DFT results

Q: What does r2SCAN+rVV10 give for Ag₃Sn (100) [Pmmn] on top of Au (111) [Fm3̄m]?
A: The work of separation is 2.10 J/m², the shortest distance across is 2.90 Å and the contact potential is -0.719 eV.